Q: What does r²SCAN+rVV10 give for Al$_{2}$Mg$_{2}$SbSe$_{5}$ [R$\bar{3}$m] (remark: the crystal is unstable)?
A: The energy required to release solid Se is 1.18 eV/atom.

Task: estimate the r²SCAN+rVV10 result for CsSbSe2 [C2/c] (remark: the crystal is unstable).
Answer: energy required to release solid Se 0.54 eV/atom